DFT results

Task: estimate the r2SCAN+rVV10 result for cubic NaBa2Sb (sodium barium antimonide) (Fm-3m).
Answer: E_form -0.70 eV atom⁻¹

Task: estimate the HSEsol result for orthorhombic RbAuTe (rubidium gold telluride) (Cmcm).
Answer: E_form -0.69 eV atom⁻¹

Task: estimate the r2SCAN meta-GGA result for TlYO2Cl2 (Pmmn).
Answer: E_form -2.10 eV atom⁻¹

Q: What does r2SCAN+rVV10 give for RbThSbSe (R3m)?
A: The E_form is -1.35 eV atom⁻¹.

Task: estimate the DFT (PBE) result for orthorhombic LiO5V (Imm2).
Answer: E_form -1.31 eV atom⁻¹

Task: estimate the HSE06+D3 result for rhombohedral LiBiS2 (lithium bismuth sulfide) (R-3m).
Answer: E_form -0.86 eV atom⁻¹

Q: What does r2SCAN+rVV10 give for rhombohedral NiPtCl6 (nickel platinum chloride) (R-3)?
A: The E_form is -0.78 eV atom⁻¹.

Q: What does r2SCAN meta-GGA give for cubic LuCoTe (lutetium cobalt telluride) (F-43m)?
A: The E_form is -0.68 eV atom⁻¹.